DFT results

[DFT-r2SCAN] GaCsS2-mC16(001) surface, 5.5 Å thick film: specific surface energy = 0.40 J/m^2
[MACE-MPA-0 (machine-learned potential)] Cu4Ni(10-11) surface in #166, 8.6 Å thick film: specific surface energy = 1.66 J/m^2
[MACE-MPA-0 (machine-learned potential)] NbZrCN(11-20) surface in #160, 6.4 Å thick film: specific surface energy = 2.49 J/m^2
[DFT-r2SCAN] Ga3Al3As4Sb2(010) surface in #8, 6.3 Å thick film: specific surface energy = 0.80 J/m^2
[DFT-PBEsol] YTaO4 in P2/c, (010) surface, 16.1 Å film (remark: doubtful: it includes the strain energy of another functional's geometry): specific surface energy = 0.81 J/m^2
[PET-MAD-S 1.6 (machine-learned potential)] SnCuAg2(010) surface in #11, 4.5 Å thick film: specific surface energy = 0.80 J/m^2
[PET-OMat-S (machine-learned potential)] Al3P2As in P3m1, (11-20) surface, 9.8 Å film: specific surface energy = 0.81 J/m^2
[PET-OMat-S (machine-learned potential)] NiCoSi4(001) surface in #12, 12.9 Å thick film: specific surface energy = 1.59 J/m^2